Sr6TiO8 (space group Fm-3m), substitutional Li impurity at the Sr site
functional: r2SCAN with HSE06 band edges
zero phonon line (electron capture at charge 0): 3.64 eV
relaxation energy (electron capture at charge 0): 1.21 eV
mean phonon energy (electron capture at charge 0): 49 meV
lower bound on the Huang Rhys factor (electron capture at charge 0): 24.5
classical barrier to nonradiative capture (electron capture at charge 0): 1.22 eV
emission peak if radiative (electron capture at charge 0): 2.43 eV

CaAcAgTe3 (space group P21/m), vacant Ag site
functional: r2SCAN+rVV10 with HSE06 band edges
remark: further charges may be stable
transition level above valence band (0/-1): 0.09 eV
transition level below conduction band (0/-1): 1.39 eV

LaSbS2Br2 (space group P21/c), substitutional N impurity at the S site, reduced coordinates (0.16, 0.67, 0.8), position 4e
functional: r2SCAN+rVV10 with HSE06 band edges
zero phonon line (electron capture at charge 0): 2.29 eV
relaxation energy (electron capture at charge 0): 0.76 eV
mean phonon energy (electron capture at charge 0): 20 meV
classical barrier to nonradiative capture (electron capture at charge 0): 0.78 eV
emission peak if radiative (electron capture at charge 0): 1.54 eV
emission width at 300 K (electron capture at charge 0): 0.48 eV

NbV3O10 (space group P-4m2), (001)-oriented surface, 2 O termination above 3 O
functional: r2SCAN+rVV10
outer atoms move out from slab middle (O): 0.06 Å